## gas-phase reaction ScCl → Sc + Cl
r2SCAN-D4//PBE0-D3(BJ) results
remark: not checked against measurements; a ground state's spin is unsure
reaction enthalpy for bond cleavage at 298 K: 481.0 kJ/mol

## decomposition of surface-bound C$_2$H$_2$ to 2 surface-bound CH fragments on aluminum/scandium-terminated Al$_3$Sc(111)
rev-vdW-DF2 results
d(C–C) at the saddle point for the bond being cleaved: 2.39 Å
magnitude of the imaginary frequency at the transition state in the rigid-slab approximation: 398 cm^-1
q$_{Bader}$(ads) at the TS: -3.08 e
ΔZPE‡ (forward): -0.10 eV

## H-passivated Si(110), reaction GeCl4(g) + H* → GeCl3* + HCl(g) (exchange with a surface group; the two bonds swap partners) at a surface Si atom, 1.25 nm² cell
HSE06-D3(BJ)//r2SCAN+rVV10 results
remark: not checked against measurements
ΔE‡ relative to the adsorbed reactants: 2.36 eV
transition state energy E$_{TS}$ referenced to the non-interacting reactants: 1.92 eV
reverse activation energy relative to the adsorbed products: 2.38 eV
overall ΔE‡ including the desorption step (greatest rise from any state to any that follows it): 2.36 eV

## Ir [Fm-3m, cubic], free-standing 0.67 nm thick (111) film, 3 atomic layers, with 7.8 F atoms/nm² adsorbed in an ordered layer on the top face, 300 K, current along [1-21]
PBEsol + non-self-consistent spin-orbit coupling on rescaled r2SCAN geometries results
remark: not checked against measurements
ballistic Landauer conductance per width: 13.8 G₀/nm
area-normalized ballistic conductance: 1.61 ×10¹⁵ S/m²
ballistic G/A as a fraction of the bulk value: 0.839
relative conductivity σ/σ$_{bulk}$ (constant-τ approximation, same τ for both): 0.584
fraction of the adsorbate-free film's ballistic conductance along the same lattice direction: 0.814

## amorphous InGaZnO$_4$, Zn atom (bonded to 4 O; 3.99 Å from the defect) at an O vacancy holding one H (charge +1; as H on metal; the missing O was bonded to 3 In and 1 Zn; nearest metals Zn at 2.1 Å, In at 2.1 Å, In at 2.6 Å, In at 2.8 Å and Ga at 3.0 Å)
LAK on r2SCAN geometries results
remark: such values missed their lab check; a learned potential made the glass; the structure isn't a minimum in HSE06; the sign means little, as η is near 1
⁶⁷Zn quadrupole coupling C_Q (eQV_zz/h): -26.0 MHz

## NiSi$_2$ [Fm-3m, cubic], (110) surface plane, fluorite-type structure, 17.1 Å slab, relaxed in the 1×1 cell, cut between atomic planes 1.90 Å apart, with Ni and Si outermost on both sides, for the Ni atom 2.03 Å below the outermost atom
r²SCAN results
atomic displacement along the outward surface normal from the bulk-truncated position: -0.11 Å
displacement parallel to the surface from the ideal bulk site: 0.00 Å
partial charge from Bader analysis: -1.08 e
minimum Ni-Si distance: 2.264 Å

## arsenic dangling bond (backed by two gallium atoms and one indium atom) with added hydrogen near the interface of In$_{0.5}$Ga$_{0.5}$As(110) with Al$_2$O$_3$, 1.0 Å into the In0.5Ga0.5As from interface 2, the lower (110) face of In0.5Ga0.5As against Al2O3
HISS results
remark: one site in one model; a lower structure may be missing; not checked against measurements
passivation reaction energy relative to H$_2$ molecules, with the Fermi level at In$_{0.5}$Ga$_{0.5}$As midgap (negative if exothermic): 0.13 eV

## gaseous SiCl(OMe)3⁺, doublet, cation of: chlorotrimethoxysilane
ωB97X-D3(BJ) results
Si–Cl interatomic distance: 1.987 Å
minimum center–ligand bond length r(Si–O): 1.581 Å
longest Si(center)–O(ligand) distance: 1.754 Å
minimum bond angle θ(Cl–Si–O): 106 °
widest Cl–Si–O angle: 117 °
minimum bond angle θ(O–Si–O): 95 °